Simulation summary

diffusion of the pair of substitutional Ag and a vacancy on Al sites along the Σ3 (112)[1-10] symmetric tilt grain boundary in L12 Al3Sc
functional: RPBE
remark: not checked against measurements
E_seg relative to the same defect in bulk Al3Sc (negative = bound): -0.15 eV